First-principles data

1. PbPtO3 in R-3: r2SCAN+rVV10 average volume per atom 15.5 A^3/atom
2. BONH2 in P-1: HSE06+D3 total magnetic moment per atom 0.00 μB per atom
3. WMoTe4 in Pmma: r²SCAN incompressibility 28 GPa
4. Sc3Ir4Al in P4/mmm: GGA-PBEsol modulus of rigidity 91 GPa, modulus of elasticity in tension 237 GPa
5. PON in I212121: r²SCAN modulus of rigidity 60 GPa, modulus of elasticity in tension 133 GPa
6. Mo2C8O2NCl4 in Cmmm: r2SCAN, from the optical spectrum intraband plasma frequency 3.56 eV
7. AcTiO3 in Pnma, (001) slab: r²SCAN electron work function 2.78 eV
8. Pt3TiO8 in P-1, temperature: 300, grain: 50: Boltzmann equation in PET-MAD, on a structure that the potential relaxed and DFT didn't MLIP-BTE fraction of phonon thermal conductivity arising from intermode tunneling at room temperature 0.84 %, four-phonon scattering rate normalized to the total rate for heat-carrying phonons at room temperature (BTE with MLP force constants) 3.2 %, phonon mean free path at 50% cumulative lattice thermal conductivity at room temperature (BTE, machine-learning potential) 153.2 nm, BTE-calculated a-axis lattice thermal conductivity κ_L at room temperature using a machine learning potential (MLP) 23.42 W/(m K), MLIP-BTE κ_l ∥ b at room temperature 14.59 W/(m K), lattice contribution to the c-axis thermal conductivity at room temperature from Boltzmann transport theory with a machine learning potential (MLP) 42.02 W/(m K)
9. HfZrN2 in P6_3/mmc: r²SCAN formation enthalpy -1.99 eV per atom
10. Nb5TcNi2B6 in Amm2: GGA-PBEsol square-wire resistivity ρ (w = 8 nm, T = 300 K) 39.2 micro-ohm cm
11. ScZr2B4C in R-3m: phonons alone in r2SCAN, at 300 K mean free path of conduction electrons at room temperature with the r2SCAN meta-GGA 16.9 nm
12. GaPF6 in R-3: r²SCAN average volume per atom 13.2 A^3/atom
13. In4Te2S in P2/m: r2SCAN+rVV10 lattice contribution to the thermal conductivity along a at room temperature (Boltzmann transport, r2SCAN functional) 0.25 W/(m K), b-axis κ_l at room temperature obtained by solving the BTE with the r²SCAN functional 0.57 W/(m K), c-axis κ_lat at room temperature from first-principles Boltzmann transport (r²SCAN) 0.39 W/(m K), MFP below which phonons contribute 50% of κ_lat at room temperature (r²SCAN, BTE) 11.7 nm, Tr(κ_L)/3 of the isotopically pure material at room temperature (BTE, r2SCAN functional) 0.40 W/(m K), τ_4ph⁻¹/τ_tot⁻¹ for heat-carrying modes (r2SCAN-BTE, T = 300 K) 23.0 %
14. HfTaMo2C4 in R-3m: r²SCAN modulus of rigidity 215 GPa, modulus of elasticity in tension 528 GPa
15. AgZn7Al4 in P-3m1: r²SCAN calculated bandgap energy 0.00 eV
16. thortveitite-type magnesium pyroarsenate: HSE calculated minimum direct band gap 5.58 eV, crystal density 3.96 g/cm³, signed distance to the hull of all other phases (positive above) -4 meV/atom [lab value: density 4.004 g/cm³ (thortveitite type, X-ray density)]